Relaxed structures from a DFT study of Rh on Ge's site in Ge4Se3S (P-1)

They can include metastable forms and reference structures, such as a clean host or a free molecule. Learned potentials proposed many of the starting structures, and made any amorphous part.

A periodic cell (Ge71RhS18Se54, charge -1), relaxed in r2SCAN+rVV10:
144
Lattice="7.2487 8.5952 -10.8559 7.1351 8.7137 10.8612 10.3895 -8.62 10.8881" pbc="T T T"
S 5.492 6.349 -7.06
Se 7.804 9.262 -6.977
Ge 7.874 6.732 -6.662
Ge 10.305 9.729 -6.645
Ge 13.421 4.628 -4.083
Ge 7.495 4.669 -4.05
Ge 10.007 7.6 -4.125
S 6.603 7.809 -3.892
Se 4.192 4.988 -3.844
Se 10.045 5.048 -3.844
S 12.409 7.969 -3.805
Se 9.467 7.967 -1.67
Se 11.844 10.849 -1.673
Se 4.701 2.144 -1.618
Se 10.568 2.176 -1.629
Se 7.123 5.024 -1.552
Se 12.971 5.08 -1.603
Ge 6.918 7.618 -1.593
Ge 9.288 10.514 -1.542
Ge 11.778 13.398 -1.471
Ge 2.18 1.835 -1.404
Ge 8.039 1.805 -1.443
Ge 13.929 1.836 -1.405
Ge 10.453 4.712 -1.356
Ge 12.827 7.629 -1.443
Ge 4.612 4.684 -1.346
Ge 11.957 1.032 1.395
Ge 17.814 1.003 1.445
Ge 6.029 1.052 1.367
Ge 8.452 3.909 1.437
Ge 14.348 3.911 1.418
Ge 10.835 6.821 1.354
Ge 16.735 6.771 1.415
Ge 13.286 9.678 1.438
Ge 15.649 12.586 1.362
Se 8.325 6.454 1.625
Se 14.216 6.45 1.638
Se 10.756 9.357 1.639
Se 13.138 12.214 1.632
Se 3.539 0.684 1.674
Se 9.447 0.672 1.651
Se 15.309 0.66 1.713
Se 5.932 3.583 1.695
Se 11.834 3.571 1.677
Se 16.664 9.301 1.697
Se 15.551 15.114 1.685
Se 17.713 3.526 1.92
S 4.144 -2.243 3.807
S 10.017 -2.246 3.834
S 8.907 3.548 3.803
S 3.032 3.577 3.849
S 14.719 3.566 3.807
S 7.836 9.327 3.771
S 13.718 9.313 3.809
Se 10.159 12.247 3.831
Se 6.467 0.702 3.862
Se 12.355 0.687 3.9
Se 11.239 6.487 3.858
Se 16.053 12.236 3.863
Se 17.12 6.457 3.954
Ge 6.518 -1.849 4.149
Ge 8.982 1.122 4.139
Ge 7.893 6.906 4.109
Ge 13.768 6.888 4.13
Ge 10.217 9.7 4.12
Ge 12.685 12.644 4.124
Ge 12.407 -1.871 4.187
Ge 14.871 1.108 4.223
Ge 11.279 3.938 4.159
Ge 5.411 3.955 4.187
Ge 19.701 6.865 4.206
Ge 16.096 9.698 4.172
Ge 16.989 3.969 4.312
Rh 17.112 3.343 6.62
Ge 14.702 -1.057 6.696
Ge 8.666 -1.01 6.746
Ge 5.09 1.813 6.727
Ge 10.962 1.79 6.743
Ge 15.812 7.542 6.708
Ge 12.078 -3.994 6.8
Se 19.332 2.201 6.847
Ge 19.177 4.737 6.759
Ge 7.53 4.795 6.782
Ge 13.338 4.767 6.781
Ge 9.887 7.573 6.768
Ge 12.368 10.534 6.75
Ge 18.252 10.539 6.758
Se 8.702 -3.565 7.027
Se 7.605 2.232 7.018
Se 13.469 2.226 6.977
Se 12.413 7.971 7.018
Se 18.309 7.981 7.04
S 11.047 -0.636 7.07
S 9.938 5.149 7.084
S 21.856 5.149 7.103
S 14.74 10.906 7.069
S 20.635 10.917 7.093
S 15.709 5.08 7.233
Se 16.513 2.346 8.883
Se 8.122 -0.665 9.225
Se 14.062 -0.646 9.18
Se 10.529 2.24 9.235
Se 15.338 7.968 9.209
Se 9.212 -6.419 9.272
Se 11.624 -3.523 9.287
Se 7.084 5.105 9.274
Se 12.868 5.102 9.256
Se 18.839 5.137 9.306
Se 9.475 8.012 9.267
Se 21.223 8.015 9.27
Ge 11.539 -0.963 9.423
Ge 14.041 1.908 9.411
Ge 10.346 4.778 9.448
Ge 9.111 -3.877 9.519
Ge 8.016 1.869 9.501
Ge 6.97 7.643 9.534
Ge 12.826 7.644 9.511
Ge 18.72 7.652 9.552
Ge 16.344 4.731 9.685
Ge 15.337 -1.796 12.213
Ge 14.286 3.987 12.239
Ge 20.157 3.989 12.205
Ge 11.946 1.048 12.328
Ge 17.81 1.053 12.281
Ge 16.722 6.845 12.331
Ge 22.585 6.84 12.326
Ge 10.819 6.87 12.309
Ge 12.969 -4.711 12.394
Se 12.828 -2.165 12.545
Se 15.275 0.75 12.478
Se 11.781 3.593 12.502
Se 17.642 3.599 12.479
Se 14.194 6.523 12.525
Se 20.061 6.521 12.553
Se 15.757 -2.112 14.728
S 12.386 0.707 14.692
Se 14.692 3.642 14.735
Ge 14.772 1.082 14.985
Ge 11.333 4.047 14.988
Ge 17.215 4.045 14.987
Ge 14.458 -1.095 17.645
Ge 16.892 1.926 17.653
Se 16.969 -0.615 17.923
S 19.267 2.293 17.973

A periodic cell (Ge31RhS8Se24, charge -1), relaxed in r2SCAN+rVV10 with forces of up to 0.19 eV/Å left:
64
Lattice="-11.7588 0.0165 -0.0215 3.5389 -2.9523 -10.8487 -3.7098 -11.5476 0.0072" pbc="T T T"
Ge -6.957 -7.589 -9.575
Ge -11.674 -13.426 -9.494
Ge -5.812 -13.419 -9.484
Ge -9.299 -10.526 -9.457
Ge -3.435 -10.543 -9.479
Ge -1.059 -7.658 -9.516
Ge -4.508 -4.795 -9.42
Ge 1.402 -4.804 -9.363
Se -8.313 -13.798 -9.196
Se -5.944 -10.889 -9.227
Se -0.05 -10.903 -9.181
Se -9.447 -7.993 -9.208
Se -3.565 -8.025 -9.224
Se -7.027 -5.085 -9.2
Se -1.131 -5.133 -9.194
Se -2.403 -13.816 -9.038
S -8.833 -10.874 -7.083
S -2.98 -10.871 -7.088
Se -6.516 -7.963 -7.053
S -4.038 -5.123 -7.057
Se -0.642 -8.011 -7.002
S -9.964 -5.116 -7.018
Se -7.579 -2.149 -7.005
Se -1.687 -2.203 -6.949
Ge -8.787 -13.283 -6.696
Ge -12.326 -10.534 -6.69
Ge -6.45 -10.487 -6.72
Ge -9.884 -7.545 -6.671
Ge -4.007 -7.535 -6.714
Ge -1.635 -4.772 -6.682
Ge -2.949 -13.192 -6.613
Ge -7.598 -4.67 -6.576
Rh -10.283 -1.674 -4.357
Ge -10.148 -9.831 -4.186
Ge 0.395 -3.884 -4.157
Ge -7.059 -12.616 -4.075
Ge -4.389 -9.631 -4.071
Ge -7.906 -6.911 -4.149
Ge -1.994 -6.915 -4.132
Ge -5.515 -3.892 -4.108
S -8.923 -3.645 -4.065
Se -10.006 -12.313 -3.927
Se -11.276 -6.604 -3.86
S -7.782 -9.313 -3.806
S -2.007 -9.319 -3.83
Se -5.404 -6.446 -3.839
S -3.147 -3.473 -3.774
Se -4.314 -12.126 -3.71
Se -9.444 -0.837 -2.118
Se -10.737 -9.479 -1.694
Se -8.39 -6.423 -1.682
Ge -8.579 -3.84 -1.676
Ge -13.261 -9.872 -1.575
Se -4.872 -9.282 -1.571
Se -2.501 -6.416 -1.641
Se -11.879 -3.594 -1.625
Se -6.031 -3.567 -1.639
Se -3.495 -0.61 -1.554
Ge -6.063 -1.006 -1.453
Ge -7.395 -9.619 -1.429
Ge -10.874 -6.925 -1.403
Ge -2.629 -3.883 -1.407
Ge -4.994 -6.758 -1.335
Ge -0.053 -1.098 -1.194

A periodic cell (Ge31RhS8Se24, charge -3), relaxed in r2SCAN+rVV10 with forces of up to 0.14 eV/Å left:
64
Lattice="-11.7588 0.0165 -0.0215 3.5389 -2.9523 -10.8487 -3.7098 -11.5476 0.0072" pbc="T T T"
Ge -11.812 -13.402 -9.601
Ge -4.599 -4.819 -9.574
Ge -5.828 -13.492 -9.461
Ge -6.971 -7.758 -9.502
Ge -9.308 -10.663 -9.351
Ge -1.035 -7.62 -9.361
Ge 1.321 -4.75 -9.39
Se -8.397 -13.845 -9.286
Ge -3.304 -10.629 -9.265
Se -7.105 -5.223 -9.255
Se -5.862 -10.935 -9.229
Se -9.455 -8.119 -9.152
Se -3.533 -8.063 -9.189
Se -1.211 -5.059 -9.206
Se -2.463 -13.805 -8.993
Se -0.019 -10.999 -8.913
Se -7.407 -2.41 -7.159
S -9.95 -5.167 -7.052
S -4.128 -5.183 -7.126
S -8.687 -11.048 -7.027
Se -6.497 -8.06 -7.006
Se -1.897 -2.205 -6.984
S -3.005 -10.905 -6.916
Se -0.689 -7.904 -6.916
Ge -4.751 -1.924 -6.754
Ge -6.318 -10.613 -6.74
Ge -10.001 -7.565 -6.66
Ge -3.992 -7.567 -6.724
Ge -7.559 -4.891 -6.747
Ge -1.771 -4.722 -6.714
Ge -12.347 -10.923 -6.285
Ge 1.101 -1.782 -6.334
Rh -8.566 -1.533 -5.312
Ge -11.285 -3.969 -4.158
Ge -10.211 -9.798 -4.132
Ge -4.343 -9.75 -4.072
Ge -2.051 -6.972 -4.111
Ge -7.958 -6.894 -4.089
Ge -5.503 -3.882 -4.087
Ge -6.877 -12.627 -4.04
Se -10.101 -12.282 -3.894
S -8.961 -3.644 -3.882
Se -11.301 -6.536 -3.802
Se -5.436 -6.446 -3.796
Se -4.327 -12.259 -3.718
S -7.834 -9.312 -3.747
S -1.994 -9.346 -3.679
S -3.113 -3.507 -3.732
Se -9.454 -0.678 -1.74
Se -10.747 -9.408 -1.62
Se -4.895 -9.306 -1.567
Se -8.384 -6.441 -1.591
Se -2.513 -6.42 -1.593
Se -11.855 -3.585 -1.641
Se -6.046 -3.542 -1.623
Se -3.57 -0.633 -1.558
Ge -8.598 -3.848 -1.549
Ge -7.415 -9.642 -1.373
Ge -2.611 -3.889 -1.374
Ge -6.146 -0.986 -1.428
Ge -13.27 -9.794 -1.298
Ge -10.864 -6.886 -1.306
Ge -5.007 -6.775 -1.297
Ge -0.098 -1.057 -1.217

A periodic cell (Ge31RhS8Se24, charge -3), relaxed in r2SCAN+rVV10 with forces of up to 0.16 eV/Å left:
64
Lattice="-11.7588 0.0165 -0.0215 3.5389 -2.9523 -10.8487 -3.7098 -11.5476 0.0072" pbc="T T T"
Ge -11.726 -13.459 -9.594
Ge -6.962 -7.57 -9.606
Se -2.423 -13.815 -9.454
Ge -9.279 -10.513 -9.455
Ge -1.028 -7.689 -9.519
Ge -4.585 -4.821 -9.504
Ge 1.406 -4.767 -9.453
Ge -5.745 -13.532 -9.376
Ge -3.281 -10.697 -9.262
Se -1.14 -5.16 -9.283
Se -8.307 -13.832 -9.227
Se -5.817 -10.993 -9.184
Se -0.018 -10.904 -9.206
Se -3.51 -8.123 -9.231
Se -9.431 -7.989 -9.185
Se -7.057 -5.111 -9.196
S -8.776 -10.922 -7.094
Se -6.479 -8.031 -7.085
S -4.069 -5.19 -7.127
Se -0.616 -7.994 -7.003
S -10.065 -5.024 -7.032
Se -7.637 -2.126 -7.042
S -2.865 -10.953 -6.909
Se -1.655 -2.311 -6.907
Ge -3.983 -7.583 -6.758
Ge -8.807 -13.339 -6.737
Ge -12.261 -10.54 -6.687
Ge -6.389 -10.547 -6.721
Ge -1.678 -4.827 -6.748
Ge -9.901 -7.449 -6.649
Ge 1.036 -1.985 -6.415
Ge -7.784 -4.554 -6.228
Ge -10.069 -9.825 -4.169
Ge -4.203 -9.762 -4.198
Ge -0.255 -3.993 -4.193
Ge -7.085 -12.628 -4.124
Ge -7.88 -6.973 -4.09
Ge -1.912 -6.963 -4.149
Ge -5.592 -3.875 -4.069
S -8.758 -3.683 -4.067
Rh -10.525 -2.17 -4.131
Se -10.035 -12.305 -3.906
Se -11.189 -6.518 -3.88
S -7.709 -9.363 -3.77
S -1.852 -9.364 -3.798
Se -5.392 -6.442 -3.838
S -3.254 -3.474 -3.746
Se -4.374 -12.231 -3.643
Se -9.389 -0.773 -1.954
Se -10.645 -9.45 -1.675
Se -4.747 -9.335 -1.697
Se -2.455 -6.407 -1.653
Ge -8.574 -3.92 -1.736
Se -8.299 -6.491 -1.622
Se -11.961 -3.616 -1.605
Se -6.049 -3.599 -1.594
Se -3.501 -0.689 -1.621
Ge -13.171 -9.865 -1.458
Ge -10.786 -6.92 -1.403
Ge -4.928 -6.831 -1.361
Ge -2.704 -3.874 -1.356
Ge -6.075 -1.021 -1.428
Ge -7.233 -9.721 -1.334
Ge 0.006 -1.097 -1.119

A periodic cell (Ge31RhS8Se24, charge -2, atomic moments summing to 0.8 μB), relaxed in r2SCAN+rVV10 with forces of up to 0.17 eV/Å left:
64
Lattice="-11.7588 0.0165 -0.0215 3.5389 -2.9523 -10.8487 -3.7098 -11.5476 0.0072" pbc="T T T"
Ge -11.688 -13.45 -9.553
Ge -6.963 -7.603 -9.598
Ge -5.793 -13.449 -9.474
Ge -3.402 -10.568 -9.453
Ge -9.302 -10.542 -9.46
Ge -1.049 -7.658 -9.54
Ge -4.524 -4.801 -9.471
Ge 1.413 -4.804 -9.423
Se -3.554 -8.036 -9.26
Se -8.308 -13.814 -9.222
Se -2.394 -13.841 -9.21
Se -5.917 -10.913 -9.236
Se -0.049 -10.919 -9.195
Se -9.444 -8.012 -9.21
Se -7.033 -5.108 -9.197
Se -1.128 -5.137 -9.228
S -8.821 -10.906 -7.09
S -2.98 -10.862 -7.079
Se -6.506 -7.995 -7.076
S -4.037 -5.139 -7.099
Se -0.644 -8.005 -7.018
S -9.978 -5.106 -7.046
Se -7.58 -2.164 -7.044
Se -1.68 -2.226 -6.961
Ge -3.995 -7.548 -6.754
Ge -8.776 -13.319 -6.708
Ge -12.344 -10.531 -6.702
Ge -6.435 -10.519 -6.738
Ge -9.89 -7.526 -6.67
Ge -1.637 -4.775 -6.709
Ge -2.868 -13.247 -6.581
Ge -7.634 -4.654 -6.529
Rh -10.318 -1.725 -4.33
Ge -10.163 -9.847 -4.172
Ge -1.96 -6.986 -4.157
Ge 0.367 -3.88 -4.201
Ge -6.996 -12.65 -4.11
Ge -4.359 -9.679 -4.089
Ge -7.905 -6.94 -4.142
Ge -5.513 -3.902 -4.123
S -8.925 -3.7 -4.063
Se -10.063 -12.323 -3.942
Se -11.251 -6.68 -3.879
Se -5.399 -6.458 -3.858
S -1.977 -9.374 -3.806
S -7.78 -9.341 -3.807
S -3.141 -3.515 -3.798
Se -4.344 -12.169 -3.666
Se -9.434 -0.799 -1.995
Se -10.7 -9.504 -1.668
Se -8.367 -6.464 -1.673
Se -2.486 -6.432 -1.666
Ge -8.582 -3.886 -1.702
Se -6.039 -3.594 -1.656
Se -4.854 -9.312 -1.601
Se -11.873 -3.612 -1.643
Se -3.504 -0.647 -1.609
Ge -13.229 -9.873 -1.493
Ge -6.082 -1.021 -1.487
Ge -7.371 -9.667 -1.421
Ge -10.854 -6.957 -1.425
Ge -4.974 -6.789 -1.359
Ge -2.619 -3.902 -1.426
Ge -0.037 -1.116 -1.141

A periodic cell (Ge31RhS8Se24, charge +1), relaxed in HSE06 with forces of up to 0.11 eV/Å left:
64
Lattice="-11.7588 0.0165 -0.0215 3.5389 -2.9523 -10.8487 -3.7098 -11.5476 0.0072" pbc="T T T"
Ge -11.779 -13.428 -9.459
Ge -3.493 -10.532 -9.46
Ge -6.949 -7.615 -9.52
Ge -5.806 -13.43 -9.415
Ge -9.345 -10.602 -9.376
Ge -1.048 -7.765 -9.407
Ge -4.466 -4.785 -9.353
Ge 1.398 -4.816 -9.337
Se -5.991 -10.905 -9.186
Se -9.451 -8.059 -9.204
Se -3.569 -8.016 -9.177
Se -8.301 -13.81 -9.089
Se -1.095 -5.23 -9.105
Se -6.992 -5.092 -9.144
Se -2.429 -13.832 -8.879
Se -0.108 -10.986 -8.91
S -8.854 -10.891 -7.032
S -3.118 -10.854 -7.029
Se -6.532 -7.966 -7.022
S -9.929 -5.259 -7.031
S -4.011 -5.144 -7.009
Se -7.566 -2.288 -6.96
Se -0.633 -8.2 -6.857
Se -1.609 -2.223 -6.882
Ge -6.482 -10.493 -6.696
Ge -9.846 -7.676 -6.692
Ge -4.007 -7.546 -6.682
Ge -8.739 -13.284 -6.579
Ge -7.563 -4.875 -6.621
Ge -1.621 -4.789 -6.634
Ge -2.885 -13.145 -6.473
Ge -0.827 -10.69 -6.51
Rh -12.457 -12.856 -5.004
Ge -10.232 -9.732 -4.169
Ge -7.914 -6.917 -4.152
Ge -11.235 -3.955 -4.228
Se -10.201 -12.31 -4.073
Ge -4.494 -9.626 -4.055
Ge -2.083 -6.827 -4.116
Ge -5.44 -3.944 -4.089
S -8.849 -3.515 -4.084
Ge -3.242 -1.105 -4.077
Se -4.471 -12.192 -3.891
Se -11.288 -6.476 -3.876
S -7.87 -9.325 -3.793
S -2.089 -9.217 -3.844
Se -5.404 -6.494 -3.815
S -3.08 -3.508 -3.753
Se -9.41 -0.696 -2.601
Se -11.79 -3.563 -1.756
Ge -13.298 -9.896 -1.661
Se -10.798 -9.377 -1.712
Se -8.407 -6.333 -1.704
Se -4.947 -9.348 -1.557
Se -2.491 -6.426 -1.61
Ge -8.543 -3.76 -1.642
Se -6.001 -3.554 -1.648
Ge 0.056 -1.045 -1.574
Se -3.72 -0.629 -1.626
Ge -6.251 -1.031 -1.502
Ge -7.492 -9.645 -1.421
Ge -10.884 -6.816 -1.389
Ge -2.567 -3.883 -1.412
Ge -5 -6.803 -1.324

A periodic cell (Ge31RhS8Se24, net moment 1 μB), relaxed in HSE06:
64
Lattice="-11.7588 0.0165 -0.0215 3.5389 -2.9523 -10.8487 -3.7098 -11.5476 0.0072" pbc="T T T"
Ge -6.956 -7.632 -9.512
Ge -5.834 -13.457 -9.426
Ge -11.812 -13.417 -9.421
Ge -9.351 -10.609 -9.383
Ge -3.46 -10.553 -9.435
Ge -1.041 -7.748 -9.397
Ge -4.489 -4.799 -9.367
Ge 1.388 -4.792 -9.344
Se -5.973 -10.92 -9.211
Se -9.455 -8.068 -9.206
Se -3.56 -8.022 -9.185
Se -8.347 -13.818 -9.129
Se -1.111 -5.21 -9.124
Se -7.013 -5.105 -9.147
Se -2.467 -13.825 -8.909
Se -0.104 -10.971 -8.912
S -8.824 -10.919 -7.048
S -3.131 -10.846 -7.026
Se -6.521 -7.985 -7.022
S -9.936 -5.256 -7.032
S -4.038 -5.154 -7.026
Se -0.641 -8.153 -6.865
Se -7.557 -2.285 -6.925
Se -1.693 -2.207 -6.916
Ge -6.451 -10.523 -6.725
Ge -9.86 -7.669 -6.688
Ge -4.003 -7.556 -6.697
Ge -1.653 -4.753 -6.661
Ge -8.713 -13.313 -6.619
Ge -7.574 -4.871 -6.623
Ge -0.824 -10.684 -6.477
Ge -2.906 -13.168 -6.412
Rh -12.413 -12.871 -4.952
Ge -10.165 -9.764 -4.163
Ge -11.214 -3.962 -4.234
Ge -6.955 -12.624 -4.077
Ge -4.465 -9.619 -4.07
Ge -7.905 -6.904 -4.122
Ge -2.065 -6.815 -4.118
Ge -5.452 -3.913 -4.086
Se -10.074 -12.278 -4.002
S -8.858 -3.596 -4.046
Se -4.443 -12.178 -3.904
Se -11.278 -6.477 -3.873
S -7.818 -9.309 -3.769
S -2.064 -9.208 -3.846
Se -5.393 -6.468 -3.816
S -3.088 -3.494 -3.758
Se -9.355 -0.714 -2.585
Se -11.786 -3.544 -1.762
Ge -13.258 -9.911 -1.668
Se -10.764 -9.369 -1.71
Se -8.391 -6.365 -1.669
Se -4.896 -9.321 -1.566
Se -2.484 -6.4 -1.618
Ge -8.54 -3.784 -1.645
Se -5.995 -3.535 -1.644
Ge 0.092 -1.023 -1.594
Se -3.617 -0.627 -1.601
Ge -6.159 -0.998 -1.484
Ge -7.428 -9.647 -1.4
Ge -10.872 -6.822 -1.386
Ge -2.562 -3.853 -1.421
Ge -4.987 -6.782 -1.328

A periodic cell (Ge31RhS8Se24, charge -1), relaxed in HSE06:
64
Lattice="-11.7588 0.0165 -0.0215 3.5389 -2.9523 -10.8487 -3.7098 -11.5476 0.0072" pbc="T T T"
Ge -5.922 -13.494 -9.47
Ge -6.978 -7.663 -9.505
Ge -11.89 -13.465 -9.433
Ge -9.359 -10.654 -9.366
Ge -3.426 -10.621 -9.356
Ge -1.04 -7.761 -9.366
Ge -4.574 -4.827 -9.414
Ge 1.345 -4.76 -9.358
Se -8.472 -13.842 -9.249
Se -5.957 -10.935 -9.24
Se -9.463 -8.11 -9.201
Se -3.552 -8.061 -9.199
Se -7.087 -5.142 -9.165
Se -1.155 -5.223 -9.126
Se -2.53 -13.841 -8.902
Se -0.112 -11.009 -8.885
S -8.784 -10.997 -7.056
S -4.136 -5.177 -7.074
S -3.131 -10.827 -6.963
Se -6.514 -8.027 -7.024
S -9.975 -5.271 -7.03
Se -1.931 -2.195 -7.012
Se -7.565 -2.297 -6.948
Ge -6.416 -10.583 -6.757
Se -0.618 -8.211 -6.832
Ge -9.853 -7.673 -6.683
Ge -4.012 -7.573 -6.731
Ge -1.779 -4.659 -6.694
Ge -4.913 -1.864 -6.734
Ge -7.62 -4.857 -6.63
Ge -0.847 -10.755 -6.466
Ge -2.815 -13.195 -6.101
Rh -12.393 -12.825 -4.996
Ge -11.238 -3.953 -4.238
Ge -7.016 -12.575 -4.076
Ge -10.071 -9.796 -4.144
Ge -4.419 -9.607 -4.088
Ge -7.881 -6.9 -4.126
Ge -2.05 -6.805 -4.145
Ge -5.485 -3.88 -4.089
S -8.872 -3.534 -4.078
Se -9.933 -12.27 -3.893
Se -4.419 -12.152 -3.897
Se -11.266 -6.458 -3.874
S -2.022 -9.19 -3.842
Se -5.388 -6.438 -3.815
S -3.124 -3.451 -3.773
S -7.743 -9.286 -3.727
Se -13.017 -12.222 -2.597
Se -11.799 -3.51 -1.767
Ge -13.22 -9.889 -1.657
Se -10.726 -9.345 -1.711
Se -8.389 -6.311 -1.688
Ge -8.543 -3.722 -1.67
Se -4.833 -9.291 -1.575
Se -2.478 -6.365 -1.637
Se -5.993 -3.522 -1.634
Ge 0.129 -0.986 -1.596
Se -3.497 -0.616 -1.563
Ge -7.346 -9.64 -1.351
Ge -10.854 -6.806 -1.383
Ge -2.577 -3.818 -1.44
Ge -6.052 -0.975 -1.41
Ge -4.969 -6.757 -1.332

A periodic cell (Ge31RhS8Se24, charge -2, net moment 1 μB), relaxed in HSE06 with forces of up to 0.10 eV/Å left:
64
Lattice="-11.7588 0.0165 -0.0215 3.5389 -2.9523 -10.8487 -3.7098 -11.5476 0.0072" pbc="T T T"
Ge -5.888 -13.48 -9.464
Ge -6.978 -7.674 -9.504
Ge -11.86 -13.374 -9.438
Ge -9.392 -10.624 -9.358
Ge -1.031 -7.648 -9.379
Ge -4.545 -4.828 -9.425
Ge 1.335 -4.663 -9.403
Se -8.445 -13.843 -9.281
Ge -3.356 -10.616 -9.287
Se -5.908 -10.92 -9.247
Se -9.464 -8.078 -9.193
Se -3.54 -8.044 -9.215
Se -7.067 -5.144 -9.214
Se -1.18 -5.091 -9.216
Se -2.513 -13.757 -8.925
Se -0.1 -10.946 -8.82
S -8.744 -11.007 -7.059
S -9.963 -5.173 -7.071
S -4.106 -5.173 -7.083
Se -6.494 -8.03 -7.03
Se -7.541 -2.289 -6.968
Se -1.934 -2.183 -7.011
S -3.114 -10.813 -6.899
Se -0.672 -7.955 -6.901
Ge -6.378 -10.588 -6.772
Ge -3.987 -7.572 -6.753
Ge -4.883 -1.871 -6.762
Ge -9.95 -7.566 -6.695
Ge -7.601 -4.832 -6.692
Ge -1.737 -4.664 -6.746
Ge -12.562 -10.732 -6.273
Ge -2.759 -13.178 -6.104
Rh -12.376 -12.849 -4.991
Ge -10.082 -9.833 -4.17
Ge -2.054 -6.83 -4.17
Ge -11.206 -4.009 -4.228
Ge -7.017 -12.595 -4.088
Ge -4.439 -9.638 -4.111
Ge -7.927 -6.893 -4.107
Ge -5.506 -3.897 -4.093
S -8.867 -3.691 -3.995
Se -9.955 -12.309 -3.893
Se -4.434 -12.171 -3.882
S -2.04 -9.219 -3.852
Se -11.284 -6.525 -3.852
Se -5.424 -6.448 -3.809
S -3.144 -3.465 -3.769
S -7.76 -9.302 -3.739
Se -9.336 -0.707 -2.576
Se -11.818 -3.537 -1.761
Se -10.742 -9.402 -1.725
Ge -13.237 -9.926 -1.647
Se -4.852 -9.3 -1.59
Se -8.382 -6.421 -1.631
Se -2.49 -6.385 -1.648
Ge -8.562 -3.835 -1.631
Se -6.013 -3.554 -1.635
Ge 0.102 -1.014 -1.569
Se -3.528 -0.634 -1.577
Ge -7.365 -9.656 -1.361
Ge -10.86 -6.878 -1.362
Ge -2.592 -3.842 -1.435
Ge -6.084 -1.005 -1.404
Ge -4.979 -6.771 -1.327

A periodic cell (Ge31RhS8Se24, charge -3), relaxed in HSE06:
64
Lattice="-11.7588 0.0165 -0.0215 3.5389 -2.9523 -10.8487 -3.7098 -11.5476 0.0072" pbc="T T T"
Ge -5.907 -13.457 -9.484
Ge -11.847 -13.36 -9.463
Ge -6.982 -7.694 -9.497
Ge -9.396 -10.633 -9.375
Ge -1.039 -7.55 -9.401
Ge -4.549 -4.84 -9.436
Ge 1.313 -4.617 -9.44
Se -8.473 -13.856 -9.319
Se -1.213 -4.986 -9.272
Se -5.885 -10.897 -9.248
Ge -3.311 -10.619 -9.218
Se -9.465 -8.08 -9.193
Se -3.537 -8.033 -9.215
Se -7.069 -5.159 -9.244
Se -2.523 -13.721 -8.991
Se -0.073 -10.946 -8.848
S -8.725 -11.023 -7.067
S -4.101 -5.17 -7.089
S -9.955 -5.114 -7.098
Se -6.491 -8.037 -7.026
Se -0.713 -7.758 -6.968
Se -7.558 -2.297 -6.985
Se -1.995 -2.159 -7.037
S -3.069 -10.801 -6.854
Ge -6.357 -10.601 -6.779
Ge -3.98 -7.573 -6.759
Ge -1.732 -4.652 -6.775
Ge -4.859 -1.885 -6.789
Ge -10.019 -7.5 -6.716
Ge -7.599 -4.817 -6.726
Ge -2.75 -13.163 -6.112
Ge -12.46 -10.773 -6.089
Rh -8.694 -1.358 -5.024
Ge -10.065 -9.837 -4.179
Ge -2.053 -6.844 -4.166
Ge -11.168 -4.036 -4.232
Ge -7.046 -12.588 -4.083
Ge -4.448 -9.642 -4.114
Ge -7.928 -6.906 -4.082
Ge -5.528 -3.894 -4.092
Se -9.967 -12.326 -3.881
Se -4.453 -12.171 -3.878
S -8.842 -3.807 -3.914
S -2.049 -9.227 -3.834
Se -11.289 -6.561 -3.843
Se -5.426 -6.442 -3.791
S -3.164 -3.459 -3.77
S -7.728 -9.328 -3.722
Se -9.353 -0.734 -2.596
Se -11.819 -3.54 -1.768
Se -10.749 -9.424 -1.725
Ge -13.241 -9.958 -1.634
Se -4.843 -9.296 -1.582
Se -8.371 -6.497 -1.59
Se -2.49 -6.375 -1.65
Ge -8.554 -3.915 -1.577
Se -6.011 -3.568 -1.625
Ge 0.09 -1.02 -1.57
Se -3.53 -0.639 -1.572
Ge -2.588 -3.832 -1.436
Ge -6.091 -1.015 -1.392
Ge -7.351 -9.657 -1.339
Ge -10.861 -6.91 -1.347
Ge -4.973 -6.772 -1.299

A periodic cell (Ge31RhS8Se24, charge +1), relaxed in DD-RSH-CAM:
64
Lattice="-11.7588 0.0165 -0.0215 3.5389 -2.9523 -10.8487 -3.7098 -11.5476 0.0072" pbc="T T T"
Ge -11.791 -13.422 -9.459
Ge -3.49 -10.531 -9.468
Ge -6.953 -7.61 -9.529
Ge -5.815 -13.431 -9.427
Ge -9.337 -10.604 -9.381
Ge -1.051 -7.767 -9.417
Ge -4.46 -4.788 -9.351
Ge 1.399 -4.824 -9.339
Se -5.993 -10.901 -9.184
Se -9.457 -8.058 -9.203
Se -3.576 -8.015 -9.172
Se -8.311 -13.811 -9.087
Se -1.098 -5.231 -9.104
Se -6.994 -5.082 -9.146
Se -2.447 -13.84 -8.897
Se -0.103 -10.972 -8.923
S -8.858 -10.886 -7.028
S -3.119 -10.857 -7.027
Se -6.537 -7.962 -7.024
S -9.929 -5.264 -7.029
S -4.007 -5.138 -7
Se -7.563 -2.282 -6.955
Se -0.636 -8.195 -6.86
Se -1.619 -2.215 -6.891
Ge -6.486 -10.491 -6.683
Ge -9.842 -7.679 -6.677
Ge -4.01 -7.54 -6.668
Ge -8.741 -13.28 -6.562
Ge -7.563 -4.871 -6.608
Ge -1.616 -4.785 -6.625
Ge -2.896 -13.154 -6.479
Ge -0.822 -10.685 -6.515
Rh -12.463 -12.863 -4.992
Ge -10.238 -9.735 -4.179
Ge -7.911 -6.923 -4.162
Ge -11.232 -3.95 -4.241
Se -10.204 -12.318 -4.076
Ge -4.497 -9.626 -4.063
Ge -2.075 -6.831 -4.129
Ge -5.443 -3.94 -4.099
S -8.844 -3.518 -4.084
Ge -3.241 -1.11 -4.088
Se -4.469 -12.197 -3.892
Se -11.276 -6.473 -3.871
S -7.875 -9.331 -3.795
S -2.091 -9.223 -3.848
Se -5.392 -6.498 -3.817
S -3.08 -3.516 -3.754
Se -9.4 -0.696 -2.59
Se -11.78 -3.568 -1.753
Ge -13.295 -9.895 -1.657
Se -10.789 -9.383 -1.707
Se -8.407 -6.34 -1.703
Se -4.942 -9.35 -1.552
Se -2.493 -6.421 -1.619
Ge -8.539 -3.76 -1.64
Se -5.994 -3.556 -1.645
Ge 0.062 -1.044 -1.571
Se -3.713 -0.627 -1.626
Ge -6.248 -1.03 -1.5
Ge -7.493 -9.642 -1.416
Ge -10.886 -6.819 -1.377
Ge -2.565 -3.876 -1.405
Ge -5.004 -6.801 -1.315
